| formula | functional | remark | dissociation energy at 0 K [eV] |
|---|---|---|---|
| the gas-phase dissociation AlH(SiH3)⁻ → AlH⁻ + SiH3 | ωB97M-V//ωB97X-D3(BJ) | not checked against measurements | 2.91 |